| compound | case | functional | remark | absolute height of the 1st of 3 peaks in the oxygen K-edge absorption spectrum [Mb] | oxygen K-edge photoabsorption cross section at peak 2 of 3 [Mb] | maximum cross-section of the 3rd of 3 peaks in the O K-edge absorption spectrum [Mb] |
|---|---|---|---|---|---|---|
| a-InGaZnO4 (cooling rate 3 K/ps) | O atom (neighbours In at 2.06 Å (which has 6 O), In at 2.09 Å (5 O), In at 2.13 Å (6 O)), sample 4, generated by quenching, no defect introduced, smeared by 1 eV, energy axis anchored to the peak position measured for ZnO | r2SCAN with half a core hole | not checked against measurements; a learned potential made the glass | 0.93 | 1.03 | 0.57 |